First-principles data

Task: estimate the DFT-PBEsol result for CuY₂Mg₂ (Ibam).
Answer: formation energy -0.10 eV per atom